Calculations on an In atom (bonded to 3 N of the surface) of reacted InMe3 (split into In (on N) and 3 × CH3 (on Si)) on clean β-Si₃N₄(0001) surface (adsorbed at a surface density of 0.67 × 10¹⁴ per cm²) with r2SCAN ΔSCF on r2SCAN+rVV10 geometries (remark: not checked against measurements; the surface is metastable, as it has a lower form; other products may be lower) yield an In 3d5/2 binding energy shift relative to In bonded to 3 C in gas-phase trimethylindium of 0.60 eV, an initial-state part of the In 3d5/2 shift (relative to In bonded to 3 C in gaseous InMe3) of 2.25 eV and a final-state (screening) part of the In 3d5/2 shift (relative to In bonded to 3 C in gaseous InMe3) of -1.65 eV.
With DD-PBE0 on HSE06 geometries, we obtain for a vacancy of Al in alpha-Al2O3 in R-3c (charge 0, spin 3/2, about C3 symmetry) (remark: the ground state is unsure) a total aluminum spin population of -0.04 electrons and a total oxygen spin population of 3.04 electrons.
Calculations on InAs (F-43m) with Ge replacing 3.7% of the In atoms (6.6×10²⁰ cm⁻³) (periodic dopant array, charge state q = 0, cell fixed to the undoped r2SCAN+rVV10 lattice, no SOC) with LAK on r2SCAN geometries (remark: not checked against measurements; its carriers are neither clearly free nor bound; the conduction band edge is ill-defined) yield an energy shift on doping of the lowest component of the split conduction band minimum of -0.284 eV, a lowest-sublevel spectral weight of the split conduction band minimum (CBM) of 75 %, a shift of the second-lowest split CBM level upon doping of 0.508 eV and a CB-edge spectral weight in the 2nd-lowest split level of 23 %.
Calculations on migration of the Mn interstitial in HfN in Fm-3m with r2SCAN meta-GGA yield a q_Bader(Mn) at the transition state of 0.53 e, a local magnetic moment on Mn in the transition state of 1.73 μ_B, a V_rel (saddle point) of 17.0 Å^3, a minimum Mn-N distance at the transition state of 1.97 angstrom and a minimum Mn-Hf distance at the transition state of 2.22 angstrom.
With r2SCAN meta-GGA, we obtain for the P42/mnm phase of SnO₂ containing 1.7×10²¹ tantalum atoms per cm³ in place of 6.25% of its tin atoms (periodic charge-neutral doping, pristine r2SCAN lattice constants, SOC not included) (remark: the same calculation in HSE06 missed its lab check) a Moss–Burstein shift from rigid-band filling of the pure host to the same electron concentration of 1.818 eV, an electron optical mass (pristine host, rigid-band model, same carrier concentration) of 0.454 m_e and an unscreened plasma frequency ħω_p (rigid-band model of the undoped host, same electron density) of 2.29 eV.
Calculations on the ligand redistribution TiF₄(g) + Al(CH₃)₃(g) → Ti(CH₃)F₃(g) + Al(CH₃)₂F(g) with ωB97M-V//ωB97X-D3(BJ) (remark: not checked against measurements) yield an enthalpy of the singlet transition state for step 2 of 2 relative to the separated reactants at 298 K of -48.7 kJ/mol.
Calculations on an isolated system of one neutral beryllium atom and one neutral hafnium atom (lowest electronic state found, unrestricted calculation) with scalar-relativistic r2SCAN yield a ⟨S²⟩ value at R = 0.15 Å of 6.00, a ⟨S²⟩ value at R = 0.2 Å of 6.00, a ⟨S²⟩ value at R = 0.25 Å of 6.00, a ⟨S²⟩ value at R = 0.3 Å of 2.00, a ⟨S²⟩ value at R = 0.35 Å of 0.00 and a ⟨S²⟩ value at R = 0.4 Å of 0.00.
With r2SCAN on r2SCAN+rVV10 geometries, we obtain for a freestanding (110)-oriented tetragonal HfO₂ (P42/nmc) thin film with a thickness of 6 cation layers ((a, b, c) = (3.6, 3.6, 5.2) Å for indexing, 2:1 Cl-for-O exchange on both faces, 1 O replaced per face per 26 Å² cell) (remark: not checked against measurements) a parent-crystal ΔE vs. bulk monoclinic (P21/c) of 147.5 meV per cation.
With PBE0-D3(BJ)//ωB97X-D3(BJ), we obtain for gaseous SiBrI (name: bromoiodosilylene) (remark: not checked against measurements) a vertical electron affinity of 1.45 eV, an adiabatic EA of 1.72 eV and a VDE of the anion of 1.85 eV.
With LAK + defect scattering theory, we obtain for off-center O on Si's site in RhSi in P213 (remark: not checked against measurements; only the initial slope, as a whole at.% may add far less) a Δρ_0/c in the dilute limit of 523 μΩ cm per at.%.
With PBE0-D3(BJ), we obtain for gaseous GeMe2(NMe2)2 a dipole moment μ of 0.95 D, a highest occupied molecular orbital eigenvalue, ε_HOMO of -5.84 eV, a computed energy difference between the LUMO and the HOMO of 5.55 eV, a vibrational zero-point energy of 623.6 kJ/mol, a standard entropy S° at 298 K of 493 J/(mol K) and a harmonic vibrational frequency of the most intense IR band of 2943 cm⁻¹.
With rev-vdW-DF2, we obtain for SiH₄ adsorbed on Mo(110) with an Br precoverage of 6.2 nm⁻² (surface cell area 1.12 nm²) (remark: this method missed its lab check on clean surfaces; an adsorbed state may be short-lived; it may split as it lands) a chemisorption or physisorption energy (negative if bound) of -1.28 eV and a change in adsorption energy relative to the clean surface (positive = weaker binding) of 1.17 eV.
With transition-state theory on rev-vdW-DF2//r2SCAN+rVV10, we obtain for the etch step (*O)2SiF2 + FNO(g) → (*O)SiF3 + *ONO (FNO breaking the Si-O back bond) on a-SiO₂ with a surface fluorine concentration of 4.1 at./nm² (cleavage of the 1.61 Å bond of the Si initially coordinated by F at 1.56 and 1.58 Å and O at 1.60 and 1.61 Å, cell area 1.45 nm²) (remark: r2SCAN+rVV10 missed its lab check on barriers; a lower path may exist; one patch of a glass that a learned potential made; one site of one small amorphous model; the surface is metastable, as it has a lower form) a log10 of the reaction rate per free site in s⁻¹ from the gas phase at 1 Torr and 25 °C of -1.8, a log10 of the reaction rate per free site in s⁻¹ from the gas phase at 1 Torr and 250 °C of -0.6, a log10 of the reaction rate per free site in s⁻¹ from the gas phase at 1 Torr and 600 °C of 0.3, a log10(k/s⁻¹) for barrier crossing from the adsorbed state at 25 °C of 4.2, a log10(k/s⁻¹) for barrier crossing from the adsorbed state at 250 °C of 7.1 and a log10(k/s⁻¹) for barrier crossing from the adsorbed state at 600 °C of 8.6.
Calculations on CH₃C(CH₂)OH* → CH₃C(CH)OH* + H* on Ir(211) with rev-vdW-DF2 yield a r(C···H) of the scissile bond in the transition structure of 1.50 angstrom, an imaginary frequency of the transition state (magnitude, rigid slab) of 792 cm⁻¹, a net adsorbate charge at the transition state from Bader analysis of -0.02 e and a change in forward activation energy on including zero-point energy of -0.15 eV.
With r2SCAN meta-GGA, we obtain for ZrO₂ with the monoclinic P21/c structure, Be acceptors on 9.38% of the cation sublattice, O-site vacancies (4.69%) providing charge compensation (unstressed, disorder represented by a single Zr₂₉Be₃O₆₁ quasirandom cell) (remark: not checked against measurements) a mean electronic dielectric constant of 4.58.
Calculations on BCl3 adsorbed on bare Rh(111) (coverage 1.01 per nm², intact) with r2SCAN+rVV10 (remark: at best metastable, as a reacted form is lower in r2SCAN+rVV10) yield a shortest bond from adsorbate Cl to surface Rh of 2.54 angstrom, a shortest bond from adsorbate B to surface Rh of 2.02 angstrom and a largest-magnitude change in B-Cl bond length on adsorption (signed) of 0.146 angstrom.
Calculations on the aqueous conversion of [WO2(HPO4)(H2PO4)(OH)(H2O)]²⁻ (distorted octahedral, singlet, ligand bound by 2 phosphoryl O, protonated at phosphoryl O ×3) to [WO2(H2PO4)(PO4)(H2O)]²⁻ (octahedral, singlet, ligand bound by 3 phosphoryl O, protonated at phosphoryl O ×2) (balanced by liquid water; ligand, in any protonation state: phosphate) with PBE0-D3(BJ)/SMD//B3LYP-D4 with no outer waters (remark: not checked against measurements) yield a Gibbs energy change under standard-state conditions at 25 °C of 14.4 kJ/mol.
With r2SCAN+rVV10, we obtain for a free-standing wurtzite (P6_3mc) GaN(0001) slab with 10 cation layers (2×2 in-plane supercell, A = 35 Å², 3 OH⁻ added to the positive termination and an equal number of H⁺ to the negative one) (remark: not checked against measurements) an average bond length d_avg in cation layer 7 counted from the face on the positive side of the polarization of 1.948 angstrom, an average bond length d_avg in cation layer 8 counted from the face on the positive side of the polarization of 1.948 angstrom, an average bond length d_avg in cation layer 9 counted from the face on the positive side of the polarization of 1.949 angstrom and an average bond length d_avg in cation layer 10 counted from the face on the positive side of the polarization of 1.937 angstrom.
With PBEsol ΔSCF on r2SCAN+rVV10 geometries, we obtain for a C atom (bonded to H and 2 C, and to Si of the surface; one of 2 alike) of intact adsorbed CpH on (111)-oriented CoSi₂ with a bare surface ending in the atomic planes Si, Co, Si (adsorbed at a surface density of 0.91 × 10¹⁴ per cm²) (remark: its lab check passed, but had no case like this) a C 1s core-level binding energy relative to E_F (calibrated against one experimental peak) of 283.93 eV.
With r2SCAN meta-GGA, we obtain for an O vacancy near the interface of amorphous Al2O3 on amorphous InGaZn4O7 (3.0 Å into the amorphous Al2O3 from interface 1, at a site bonded to 3 Al) (remark: one site in one model; one charge is only metastable; the defect moves or rebonds away from this site; includes a wider rearrangement of the stack; not converged with the cell's size; a lower structure may be missing; the same calculation in HSE06 missed its lab check) a defect level (+2/+1) above E_V of a-InGaZn₄O₇ of 3.89 eV.
With DFT-LDA, we obtain for wurtzite Al₀.₇₅Sc₀.₂₅N doped with Si (6.25% of cation sites), charge-compensated by cation vacancies (2.08% of cation sites) (unstressed, disorder represented by a single Al₃₂Sc₁₂Si₃N₄₈ quasirandom cell) (remark: the same calculation in r2SCAN+rVV10 missed its lab check) a high-frequency dielectric constant perpendicular to the c axis of 5.16 and an optical dielectric constant along the c-axis of 5.43.
With r2SCAN meta-GGA, we obtain for a Zn atom (neighbours O at 1.90, 1.98, 1.98 and 2.05 Å; nearest metal Zn at 2.93 Å; 2.38 Å from the defect) at interstitial H (charge 0; as H on metal; nearest metals Zn at 1.8 Å, Zn at 2.4 Å, Zn at 2.4 Å, Zn at 2.7 Å and Zn at 3.1 Å) in a-In–Ga–Zn–O with cation ratio In:Ga:Zn = 1:1:2 (remark: a learned potential made the glass; the isotropic part lacks core polarization; this form is never the stable one in HSE06) an a_iso(⁶⁷Zn) of -14.6 MHz, a smallest-magnitude principal component of the zinc-67 hyperfine interaction of -11.9 MHz, a ⁶⁷Zn hyperfine tensor eigenvalue of second-largest magnitude of -14.5 MHz and a largest-magnitude principal value of the ⁶⁷Zn hyperfine tensor of -17.4 MHz.
With r2SCAN+rVV10, we obtain for the half-OH, half-H terminated Si(100)-(2×1) surface (one of each per dimer, every OH on the same side of the row) with F in place of 1.7 OH per nm² (1.18 nm² surface cell) a N_broken (back bonds, per cell) of 0.0.
Calculations on gaseous FSO3H⁺ (doublet, cation of: fluorosulfonic acid) with ωB97X-D3(BJ) yield a Hirshfeld spin population of the OH fragment of 0.03 and a Hirshfeld spin population on each O atom that bears no H of 0.48.
Calculations on RuO₄ adsorbed on the clean TiN(100) surface (not dissociated, surface concentration 0.86E14 cm-2) with r2SCAN+rVV10 (remark: partly dissociated, with a bond stretched by over 18%) yield a shortest bond from adsorbate Ru to surface N of 1.98 angstrom, a shortest bond from adsorbate O to surface Ti of 1.73 angstrom and a largest-magnitude change in Ru-O bond length on adsorption (signed) of 0.368 angstrom.
Calculations on pseudomorphic titanium on aluminum (111) with r2SCAN+rVV10 yield an ε = (a_∥ − a_0)/a_0, with a_0 from the film's own hcp (0001) of -3.7 %.
Calculations on the Ru monomer on Cu(111) with a quarter of the first-layer atoms replaced by Pt with r2SCAN+rVV10 (remark: the added element's arrangement is assumed) yield a shortest distance to an Cu atom at the transition state of the lowest-barrier hop of 2.38 angstrom, a Δz from the clean surface's topmost atom, at the saddle point of the hop with the lowest activation energy of 1.81 angstrom, a Bader charge in the transition state (TS) of the easiest hop of 0.24 e and a magnitude of the adatom's Hirshfeld magnetic moment (spin only) at the easiest hop's transition state of 2.67 μ_B.
Calculations on the reaction Ru(Me-amd)2(CO)2* → Ru(CH3NC(CH3)NCH2)(Me-amd)(CO)2* + H* on Ru(10-11) (Me-amd: N,N'-dimethylacetamidinate) with r2SCAN+rVV10//rev-vdW-DF2 (remark: this method puts whole depositions too far uphill) yield a reaction energy for separately adsorbed reactants and products of -0.70 eV.
Calculations on an interstitial Cu solute atom in hydrogenated amorphous silicon carbonitride SiCN:H (21% H) (ground-state site in each structural model, averaged over models) with HSE06 on r2SCAN geometries (remark: not checked against measurements; the glass is a bond-switching model; the guest binds to a flaw of the glass in some cells; an electronic state is unsure; inside a band) yield an E(+2/+1) - E_VBM of -0.20 eV.
Calculations on adsorbed GaCl₃ on bare amorphous InGaZnO₄ (not dissociated, surface concentration 0.86E14 cm-2) with r2SCAN+rVV10 (remark: partly dissociated, with a bond stretched by over 18%; one small patch, and a learned potential made the glass) yield a shortest bond from adsorbate Cl to surface In of 2.61 angstrom, a shortest bond from adsorbate Cl to surface Zn of 2.23 angstrom, a shortest bond from adsorbate Ga to surface O of 1.91 angstrom and a largest-magnitude change in Ga-Cl bond length on adsorption (signed) of 0.422 angstrom.
Calculations on a Si vacancy defect near the (001) Si/Si₄O₅N₂ interface (8.9 Å into the Si from interface 2, at a site bonded to 4 Si) with HSE06 hybrid DFT (remark: one site in one model; a nearby site is lower; a lower state of another sort isn't counted; the defect moves or rebonds away from this site; this method missed its lab check) yield a defect level (-1/-2) above E_V of silicon of 0.97 eV, a trap level depth E_c − E_t for the -1/-2 transition, relative to E_c of silicon of 0.15 eV, a defect level (-1/-2) above E_V of a-Si₄O₅N₂ of 3.16 eV and an E_CBM(a-Si₄O₅N₂) − ε(-1/-2) of 2.85 eV.
Calculations on wurtzite Al₀.₇₅Sc₀.₂₅N with 16.7% La on the cation sublattice ((0001) film, -1% biaxial strain, one Al₂₈Sc₁₂La₈N₄₈ SQS) with DFT (PBEsol) (remark: not checked against measurements) yield a longitudinal bulk acoustic wave velocity along the c axis, open circuit of 7.48 km s⁻¹.